Computed values

ordered Sn0.25Si0.75 [P3m1] by MACE-MPA-0 (machine-learned potential) -> V/N 24 Å3/atom
AlIn4P3Sb2 [R3m] by PBEsol -> lattice parameter a 4.284 angstrom, unit-cell parameter c 52.52 angstrom, volumetric mass density 4.910 g/cm^3, ⟨d_NN⟩ 2.546 angstrom, min. internuclear distance 2.364 angstrom
KI [Fm-3m] by PBE0 -> calculated band gap E_g 5.7 eV [experiment: band gap 6.34 eV (rock salt, mostly low-temperature values)]
Bi4BrI3Se4 [Pm] by MS2 -> average electron effective mass 0.33 m0
V2TaNbO8 [C222] by PBEsol -> enthalpy of formation -2.6 eV atom⁻¹
Fe2PtNi9 [P4/mmm], Cu substituting for Ni (site 1 of 4), 5.56% Cu by PBEsol -> lattice parameter a 3.534 angstrom, unit-cell parameter c 10.58 angstrom, ⟨d_NN⟩ (dopant site, 12-fold coordination) 2.491 angstrom, relative change in mean atomic volume 0.467 %
CrI2 [Cmc21], sheet, 4 layers by r2SCAN+rVV10 -> net magnetization 1.3 Bohr magnetons per atom
Na9Sb2P [Immm] by PET-MAD-S 1.6 (machine-learned potential) -> Voigt–Reuss–Hill shear modulus 15.27 GPa, E_VRH 37.26 GPa, maximum phonon frequency at Γ (simulation cell) 238.2 cm^-1, energy relative to the composition-weighted average of Na3P and Na3Sb in their Fm-3m forms 1.139 meV/atom, Poisson's ratio from the Hill-averaged bulk and shear moduli 0.220, speed of sound (longitudinal, polycrystalline) 3.937 km s⁻¹
N2NbTi [P4/mmm] by PET-OMAD-S (machine-learned potential) -> V/N 10 Å3/atom
Al4C5Hf2 [C2/m], point defect Mo_{Hf}, substituted fraction x = 1/6 by SevenNet-0 (machine-learned potential) -> energy of substitution 2.5 eV
ZrMo3Se3Te5 [Pm] by PBE+D3(BJ) -> V/N 23 Å3/atom
CdSeSn2Te2 [P21/m], (010) surface, t_film = 8.8 Å by PBE -> conduction band minimum below the vacuum level 4.1 eV